Simulation summary

Compound, Symmetry, Case, Theory, Remark, Result
HfZrZn4, Immm, -, PET-OMAD-S (machine-learned potential), -, formation enthalpy -0.29 eV atom⁻¹
Sc4GeTe4, "C2/m, #12", -, PBEsol, -, lowest Γ-point phonon frequency excluding acoustic modes (imaginary reported as negative) 65.50 cm-1
pyrite PdN2 (001) surface, -, 12.1 Å slab, BLYP, -, computed electronic band gap 0.00 eV
ScRhCuAl, "F-43m, #216", -, PBEsol, without LO-TO splitting, top zone-centre optical mode 291 cm-1
SbSeO, -, sheet, HSEsol, -, CBM depth below vacuum 3.28 eV
Ba5SrS4O2, C2/m, -, r2SCAN+D3(BJ)-ATM, -, atomic volume 28.0 Å³ per atom
HfNiGe2 (100) surface, "Pmn21, #31", 5.8 Å slab, LDA, -, work function Φ 4.44 eV
Pd5Au2Te, C2/m, "Ag substituting for Pd (next to 8 Pd and 4 Te), 1 in 20", r2SCAN, -, density of electronic states g(E) within roughly 0.4 eV on either side of the Fermi level 0.543 states/eV per atom
LiCaGaN2 (010) surface, "P21/c, #14", 6.9 Å slab, PBEsol+D3, -, CBM depth below vacuum 2.00 eV
NbRu3, -, "thin film exposing the (0001) face, t ≈ 9 Å, outermost Ru atoms replaced with Co", PBEsol, -, mean nearest-neighbour distance 2.521 angstrom; distance between the outermost atomic planes 6.199 angstrom; shortest interatomic distance between a substituted site and the remainder of the film 2.525 angstrom
Sc4AgZnGa2, "R-3m, #166", "neutral Sc monovacancy (8-fold site), 32-site supercell, all Δμ = 0 relative to the elemental phases", PBEsol, -, formation energy 2.06 eV
Mg2Rh2Zn (100) surface, "P4/mbm, #127", 12.9 Å slab, r2SCAN, -, mean nearest-neighbour distance 2.540 angstrom; distance between the top and bottom atomic planes of the slab 11.73 angstrom; minimum nearest-neighbour distance 2.461 angstrom
Cd4SSe3, Pm, "neutral Se vacancy (site 2 of 6), 32-atom cell", AM05, -, computed maximum gap around the Fermi energy 1.138 eV; computed energy gap between occupied and unoccupied states 1.138 eV
GaAl4N5 (100) surface, "I-4, #82", 13.9 Å slab, LAK, -, valence band maximum below the vacuum level 5.92 eV
Ba3Mg4La, "P4/mmm, #123", -, PET-OMAD-S (machine-learned potential), -, single-crystal elastic constant C44 18.46 GPa; Poisson's ratio (Voigt–Reuss–Hill average) 0.274; vL (polycrystal) 3.039 km/s; vt (polycrystal) 1.696 km/s; Debye characteristic temperature from elastic data 169.6 K
BaCa2LaCu, P4/mmm, "neutral Ba vacancy, 30-atom cell", r2SCAN, -, density of electronic states g(E) within roughly 0.4 eV on either side of the Fermi level 1.082 states/eV per atom
2H-WTe2, "P63/mmc, #194", "2D sheet, layer count 4", r2SCAN+rVV10, -, cleaving energy 0.38 J m⁻²
MgAg2Zn, Fm-3m, "(110) surface, 4.5 Å film", r2SCAN, doubtful, density of electronic states g(E) within roughly 0.2 eV on either side of the Fermi level 0.472 states/eV per atom
Cs2Rh2Se3S, "Cm, #8", -, PBEsol, -, vL (polycrystal) 4.018 km/s; vt (polycrystal) 2.245 km/s; Debye characteristic temperature from elastic data 258.7 K
ThSi2-type YSi2, I41/amd, "Lu substituting for Y, 1 in 10", N12, -, density of electronic states g(E) within roughly 0.4 eV on either side of the Fermi level 0.439 states/eV per atom
Ir3Ni5Si8, Cm, "neutral Si vacancy (site 5 of 6), 32-atom cell, from the pure elements", PBEsol, -, formation energy 2.96 eV
Ti4SnPN2, "P-6m2, #187", -, PET-OMat-S (machine-learned potential), -, formation enthalpy -1.29 eV atom⁻¹
CaPtGeSi2 (100) surface, "I4mm, #107", 10.7 Å slab, MACE-MPA-0 (machine-learned potential), -, surface energy per unit area 0.82 J m⁻²
NbMo4, -, "thin film exposing the (010) face, around 9 Å thick, {110} surface in the parent cubic setting, substitutional W on the outermost Mo sites", PBEsol, -, computed electronic band gap 0.00 eV